Calculated properties

rhombohedral Tl2CaMgBr6 (R-3); r2SCAN+rVV10; main component V_zz of the EFG tensor at Mg 0.108 ×10²¹ V/m²; Mg quadrupolar asymmetry parameter η_Q 0.00; Mg quadrupolar coupling magnitude 0.518 MHz; highest pure quadrupole resonance frequency of magnesium 0.155 MHz; main component V_zz of the EFG tensor at Br 10.7 ×10²¹ V/m²; Br quadrupolar asymmetry parameter η_Q 0.07